Calculated properties

Within r2SCAN+rVV10, K2CuVS4 (space group Fddd) is found to have a field gradient Vzz (K) of 0.51 ×10²¹ V/m², a field gradient's asymmetry (K) of 0.46, a quadrupole coupling size (K) of 0.746 MHz, a highest NQR line (K) of 0.386 MHz, a field gradient Vzz (Cu) of -1.63 ×10²¹ V/m² and a field gradient's asymmetry (Cu) of 0.48. Y3MoB7 (space group Cmcm) was studied in r2SCAN, where its field gradient Vzz (Mo) equals 11.5 ×10²¹ V/m², its field gradient's asymmetry (Mo) equals 0.15, its quadrupole coupling size (Mo) equals 6.10 MHz and its highest NQR line (Mo) equals 1.82 MHz.